Simulation summary

Task: estimate the HSEsol result for neutral antisite niobium on the tungsten sublattice (NbW) (site 2 of 2) in Mo1 Nb1 Se8 W2 in Cm (cell size N$_{atoms}$ = 24).
Answer: density of states within about 0.4 eV of the Fermi level 0.327 states/eV per atom

Task: estimate the BEEF-vdW result for ordered Hf$_{0.5}$Zr$_{0.5}$Cr$_2$ in F$\bar{4}$3m.
Answer: density of states within about 0.4 eV of the Fermi level 0.832 states/eV per atom

Task: estimate the DFT-HSE06 result for Al4 Mo3 Nb1 in I4mm.
Answer: density of states within about 0.4 eV of the Fermi level 0.475 states/eV per atom, shear modulus (Hill average) 93.79 GPa, Young's modulus (Hill average) 238.1 GPa, highest zone-centre vibration of the computed cell 363.8 cm⁻¹, energy of mixing from MoAl and NbAl in the P4/nmm structure 18.00 meV/atom and Poisson's ratio (Hill average) 0.270

Task: estimate the r2SCAN+SOC result for gallium on the zinc site (GaZn) in Ni4 U1 Zn1 in F$\bar{4}$3m (1/4 substitution).
Answer: density of states within about 0.4 eV of the Fermi level 1.223 states/eV per atom

Task: estimate the rVV10 result for tantalum on the tungsten site (TaW) in Nb1 Te4 W1 in P$\bar{3}$m1 (1/6 substitution).
Answer: density of states within about 0.4 eV of the Fermi level 0.605 states/eV per atom

Task: estimate the DFT (LDA) result for tungsten on the cobalt site (WCo) in B2 CoFe in Pm$\bar{3}$m (1/16 substitution).
Answer: density of states within about 0.4 eV of the Fermi level 1.200 states/eV per atom, spin polarisation near the Fermi level -59.17 %, net spin moment of the cell 63.73 μB and largest spin moment on one atom 2.518 μB

Q: What does DFT-r2SCAN give for La2Y4Sn3O2 in I4/mmm?
A: The density of states within about 0.4 eV of the Fermi level is 0.523 states/eV per atom.

Q: What does DFT-PBEsol give for Nb1 Ta3 W3 in Amm2 (remark: doubtful: it relaxed to a cell whose proportions differ from the given one's by over 8%)?
A: The density of states within about 0.4 eV of the Fermi level is 0.795 states/eV per atom and the energy of mixing from Ta4W3 and Nb4W3 in the I4/mmm structure is 0.489 meV/atom.